Computed values

Compound & Symmetry & Method & Pressure shift rate of the highest-frequency vibrational mode [cm-1/GPa] & Grüneisen parameter of the highest-frequency mode & γ$_{min}$ for phonon modes with ω ≥ 50 cm-1 & B [GPa] & experiment \\
\hline
AgInCr$_{4}$S$_{8}$ & F$\bar{4}$3m, no. 216 & r²SCAN & 6.1 & 1.40 & -0.3 & 88 & - \\
Mg$_{3}$(AsO$_{4}$)$_{2}$ & P2$_{1}$/c, no. 14 & r²SCAN & 7.1 & 0.51 & -1.1 & 67 & - \\
beta-AuSe & - & r2SCAN+rVV10 & -0.8 & -0.09 & -0.8 & 26 & - \\
beta-PbO & Pbcm, no. 57 & r2SCAN+rVV10 & -8.6 & -0.48 & -0.48 & 25 & bulk modulus = 23 GPa (massicot (β-PbO), 298 K, isothermal) \\
Ba$_{3}$Ru$_{2}$O$_{9}$ & R$\bar{3}$c, no. 167 & r²SCAN & 3.7 & 0.38 & 0.15 & 80 & - \\
Ga$_{3}$O$_{3}$(PO$_{4}$) & R3m, no. 160 & r²SCAN & 4.8 & 0.72 & -5.9 & 172 & - \\
SrIr$_{2}$O$_{6}$ & P$\bar{3}$1m, no. 162 & r²SCAN & 5.0 & 0.70 & -0.35 & 94 & - \\
Pt2Se3 & R-3m & r2SCAN+rVV10 & 0.7 & 0.13 & -0.09 & 43 & - \\
ordered W$_{0.5}$Mo$_{0.5}$S$_{2}$ & Amm2, no. 38 & r2SCAN+rVV10 & 1.8 & 0.14 & 0.07 & 37 & - \\
stillwellite-type BaBPO$_{5}$ & - & r²SCAN & 5.4 & 0.40 & -0.7 & 88 & - \\
ScPdGa & Pnma, no. 62 & r²SCAN & 5.4 & 2.25 & 0.7 & 111 & - \\
K2NiF4-type Sr$_{2}$HfO$_{4}$ & - & r²SCAN & 9.7 & 2.10 & -0.51 & 133 & - \\
Pb7SnTe8 & Fm-3m & r2SCAN+rVV10 & 3.4 & 1.40 & 1.2 & 45 & - \\
2H-SrNiO$_{3}$ & - & r2SCAN+U & 5.1 & 0.80 & 0.11 & 106 & - \\
Ni2PdO4 & Cmmm & r2SCAN+U & 1.3 & 0.31 & 0.3 & 141 & - \\
Zr6Co16Ge7 & Fm-3m & r²SCAN & 3.5 & 1.76 & 1.3 & 174 & - \\
hexagonal graphite (C) & - & r2SCAN+rVV10 & 6.6 & 0.16 & -0.05 & 38 & bulk modulus = 34 GPa (graphite, crystalline graphite) \\
AgIn3Sb2Te2 & P-4m2 & r2SCAN+rVV10 & 4.7 & 1.14 & 1.14 & 45 & - \\
filled skutterudite LaRu$_{4}$As$_{12}$ & Im$\bar{3}$, no. 204 & r²SCAN & 4.3 & 2.25 & 0.4 & 136 & - \\
SrMgSn & Pnma, no. 62 & r²SCAN & 7.5 & 1.27 & 0.7 & 39 & - \\
NASICON-type MnTi$_{4}$(PO$_{4}$)$_{6}$ & - & r2SCAN+U & 5.0 & 0.45 & -8.4 & 113 & - \\
Ti3InO & Cmcm & r²SCAN & 4.9 & 1.24 & 0.9 & 140 & - \\
Hg & P6/mmm, no. 191 & r²SCAN & 7.5 & 2.40 & 2.4 & 19 & Hg (α, rhombohedral, R-3m): bulk modulus = 38.2 GPa \\
ordered Mg$_{0.5}$Zn$_{0.5}$Se & P3m1, no. 156 & r2SCAN+rVV10 & 7.3 & 1.41 & -1.9 & 58 & - \\